DFT results

one Ir atom on free-standing graphene with a six-atom hole (one ring) whose 6 rim atoms are replaced by O was studied in rev-vdW-DF2 on r2SCAN+rVV10 geometries (remark: not checked against measurements; a trap on the path costs more to leave; assumes that the spin changes freely), where its energy barrier for passing through the monolayer from the landing site equals 1.82 eV.
one V atom on free-standing monolayer 1T-ZrS2 with two S vacancies, one in each face and as close as they can be was studied in rev-vdW-DF2 on r2SCAN+rVV10 geometries (remark: not checked against measurements; the empty opening is metastable; assumes that the spin changes freely), where its energy barrier for passing through the monolayer from the landing site equals 1.41 eV.
Within HSE06-D3(BJ) on r2SCAN+rVV10 geometries, one Cl atom on free-standing graphene with a divacancy whose 4 rim atoms are replaced by N and O in turn (remark: r2SCAN+rVV10 missed the one such barrier measured; bonds of the sheet break open; the atom probably desorbs more easily than it passes; partly strain, at r2SCAN+rVV10's lattice constant) is found to have an energy barrier for passing through the sheet from the landing site of 2.88 eV.
single Ga atom on freestanding 1T-ZrS2 monolayer with two S vacancies at nearest sites on opposite faces was studied in RPBE on r2SCAN+rVV10 geometries (remark: not checked against measurements; may not be converged; the empty opening is metastable; assumes that the spin changes freely), where its energy barrier for passing through the monolayer from the landing site equals 0.82 eV.
Within HSE06+rVV10 on r2SCAN+rVV10 geometries, single Li atom on suspended pristine single-layer 1H-MoS2, 6% biaxial tension applied (remark: not checked against measurements; assumes that the spin changes freely) is found to have an energy barrier for passing through the monolayer from the landing site of 2.67 eV.
one Mn atom on free-standing graphene with a four-atom vacancy (one C plus its three nearest neighbours removed) whose 6 rim atoms each carry one H was studied in r2SCAN+rVV10 (remark: not checked against measurements), where its energy barrier for passing through the monolayer from the landing site equals 0.81 eV.
one F atom on free-standing graphene with a divacancy whose 4 rim atoms each carry one H was studied in HSE06-D3(BJ) on r2SCAN+rVV10 geometries (remark: r2SCAN+rVV10 missed the one such barrier measured; the highest hop lies on one face, not in the crossing; partly strain, at r2SCAN+rVV10's lattice constant), where its energy barrier for passing through the sheet from the landing site equals 2.19 eV, its energy at the permeation saddle point (free-atom limit taken as zero) equals -0.19 eV, its relative energy at the transition state for passing through the sheet (reference ½ F2) equals 0.57 eV and its TS energy for passing through the layer relative to the pristine-layer adatom equals 1.05 eV.
Na adatom on freestanding 1H-MoS2 (monolayer, ε = 6% biaxial tension) with one S vacancy on each side, nearest to each other was studied in r2SCAN+rVV10 (remark: not checked against measurements; the highest hop lies on one face, not in the crossing), where its energy barrier for passing through the monolayer from the landing site equals 1.05 eV.
one Fe atom on free-standing monolayer 1H-MoSe2 with a vacancy of one Mo and all its six Se neighbours was studied in HSE06+rVV10 on r2SCAN+rVV10 geometries (remark: not checked against measurements; the empty opening is metastable; a trap on the path costs more to leave; assumes that the spin changes freely; leaving the opening costs more), where its energy barrier for passing through the monolayer from the landing site equals 0.04 eV.
Within r2SCAN+rVV10, one Zr atom on free-standing pristine monolayer 1T-HfSe2 (remark: not checked against measurements; assumes that the spin changes freely) is found to have an energy barrier for passing through the monolayer from the landing site of 2.07 eV.
Within rev-vdW-DF2 on r2SCAN+rVV10 geometries, a single Fe atom on unsupported monolayer hexagonal BN with a six-atom ring hole passivated by 6 H, one per rim atom (remark: not checked against measurements; assumes that the spin changes freely) is found to have an energy barrier for passing through the monolayer from the landing site of 0.22 eV.
Within r2SCAN+rVV10, one P atom on free-standing monolayer h-BN with a single B vacancy whose 3 rim atoms are replaced by O (remark: r2SCAN+rVV10 missed the one such barrier measured; bonds of the sheet break open; the atom probably desorbs more easily than it passes; assumes that the spin changes freely) is found to have an energy barrier for passing through the sheet from the landing site of 2.33 eV.
Within r2SCAN+rVV10, a single Na adatom on free-standing pristine graphene under 4% biaxial tensile strain (remark: not checked against measurements) is found to have an energy barrier for passing through the monolayer from the landing site of 12.31 eV.
Within rev-vdW-DF2 on r2SCAN+rVV10 geometries, K adatom on free-standing 1H-MoTe2 monolayer with a Mo monovacancy (remark: not checked against measurements; assumes that the spin changes freely) is found to have an energy barrier for passing through the monolayer from the landing site of 2.61 eV.
Sc single atom on pristine InSe monolayer, free-standing was studied in RPBE on r2SCAN+rVV10 geometries (remark: not checked against measurements), where its energy barrier for passing through the monolayer from the landing site equals 1.07 eV.
Within r2SCAN+rVV10, one Br atom on free-standing monolayer 1H-WSe2 with two Se vacancies, one in each face and as close as they can be (remark: r2SCAN+rVV10 missed the one such barrier measured; bonds of the sheet break open; new bonds form within the sheet; an electronic state is unsure; the atom probably desorbs more easily than it passes) is found to have an energy barrier for passing through the sheet from the landing site of 3.14 eV.
Within rev-vdW-DF2 on r2SCAN+rVV10 geometries, one Zr atom on free-standing monolayer 1H-MoSe2 with one Mo vacancy (remark: not checked against measurements; a trap on the path costs more to leave; leaving the opening costs more) is found to have an energy barrier for passing through the monolayer from the landing site of 0.14 eV.
one hydrogen atom on free-standing single-layer hexagonal BN containing a single boron vacancy was studied in HSE06-D3(BJ) on r2SCAN+rVV10 geometries (remark: r2SCAN+rVV10 missed the one such barrier measured; the top is no saddle, but the path's highest minimum; only between two bound sites, not for getting free; leaving the opening costs more; partly strain, at r2SCAN+rVV10's lattice constant), where its energy barrier for passing through the sheet from the landing site equals 0.00 eV.
In adatom on freestanding 1H-MoS2 (monolayer, ε = 2% biaxial tension) with one S vacancy on each side, nearest to each other was studied in rev-vdW-DF2 on r2SCAN+rVV10 geometries (remark: not checked against measurements), where its energy barrier for passing through the monolayer from the landing site equals 2.95 eV.
Within HSE06+rVV10 on r2SCAN+rVV10 geometries, one Sr atom on free-standing monolayer 1H-MoS2 with O in place of both S atoms of one column (remark: not checked against measurements; may not be converged; assumes that the spin changes freely) is found to have an energy barrier for passing through the monolayer from the landing site of 6.67 eV.
Within HSE06+rVV10 on r2SCAN+rVV10 geometries, Sr single atom on pristine GaSe monolayer, free-standing (remark: not checked against measurements) is found to have an energy barrier for passing through the monolayer from the landing site of 2.07 eV.
individual Re atom on a free-standing 1H-WS2 monolayer in which O occupies one S site of the upper S plane was studied in RPBE on r2SCAN+rVV10 geometries (remark: not checked against measurements; a trap on the path costs more to leave; from below, a trap on the path costs more to leave; assumes that the spin changes freely), where its E_b(top→bottom) through the sheet, referenced to the landing site equals 2.67 eV and its E_a for penetration of the sheet from below, from the landing site equals 2.75 eV.
single Ga atom on free-standing ML h-BN with an N-rich 5-7 tilt grain boundary (N-N bonds, misorientation 21.8°) was studied in r2SCAN+rVV10 (remark: not checked against measurements), where its E_b(top→bottom) through the sheet, referenced to the landing site equals 2.59 eV and its E_a for penetration of the sheet from below, from the landing site equals 2.59 eV.
Within r2SCAN+rVV10, individual Cd atom on a free-standing 1H-MoSe2 monolayer in which O occupies one Se site of the upper Se plane (remark: not checked against measurements) is found to have an E_b(top→bottom) through the sheet, referenced to the landing site of 4.96 eV and an E_a for penetration of the sheet from below, from the landing site of 4.68 eV.